HSE06 on r2SCAN+rVV10 geometries run on vacancy-compensated Al-doped Pca2₁ ZrO₂ (Al on 6.25% of cation sites, vacancies on 1.56% of O sites) with the dopants filling adjacent cation planes normal to b in turn, no applied stress, Zr₃₀Al₂O₆₃ supercell, polarization reversed uniformly by way of the tetragonal phase (remark: not checked against measurements; the path passes a structure below both polar states) finished: switching barrier = 10.0 meV per formula unit
r2SCAN run on wurtzite AlN co-doped with Sr (4.17% of cation sites) and Zr (4.17% of cation sites), zero stress, single Al₄₄Sr₂Zr₂N₄₈ SQS, lowest-energy unconstrained switching path found, 48 f.u. reversed (remark: not checked against measurements) finished: switching barrier = 74.0 meV per formula unit
r2SCAN+rVV10 run on wurtzite AlN co-doped with Zn (25% of cation sites) and Ge (25% of cation sites), zero stress, single Al₂₄Zn₁₂Ge₁₂N₄₈ SQS, homogeneous polarization switching via the nonpolar h-BN-like phase (remark: not checked against measurements) finished: switching barrier = 377.1 meV per formula unit, energy of the reversed state relative to the start, with the dopants left in place = 7.1 meV per formula unit, spontaneous polarization (half the charge switched along c) = 136.1 μC/cm²
r2SCAN run on polar Pca2₁ Hf₀.₅Zr₀.₅O₂ with cation-site fractions of 6.25% Ge and 6.25% Ti, zero stress, single Hf₁₄Zr₁₄Ge₂Ti₂O₆₄ SQS, lowest-energy unconstrained switching path found, 32 f.u. reversed (remark: not checked against measurements; may be too low; the saddle is unconfirmed) finished: switching barrier = 4.4 meV per formula unit